DFT results

Within r2SCAN meta-GGA, the (114) face of Au₇Cd (space group I4/mmm, no. 139) is found to have an E_vac − EF of 5.0 eV. The (101) face of NaCu₂O₄ (space group I4₁/a, no. 88) was studied in r²SCAN+U+rVV10, where its E_vac − EF equals 5.3 eV.